Simulation summary

When cubic Mg6GeO8 in Fm-3m, cubic is calculated with DD-r2SCANH with spin-orbit coupling, the calculated band-gap energy is 8.2 eV.